Within PBE, Sr2CdP2 in Ibam is found to have an electron band mass of 0.90 m₀.
Within rev-vdW-DF2, TaNbO5 in Pm (+2% uniaxial strain along [100], other dimensions held) (remark: doubtful) is found to have an electron band mass of 0.70 m₀.
monoclinic Zn2SSe in Cm (+5.4% shear, axes [001] and [010]) was studied in PBEsol, where its electron band mass equals 0.13 m₀.
pyrargyrite (Ag3SbS3) in R3c was studied in PBEsol, where its electron band mass equals 0.41 m₀.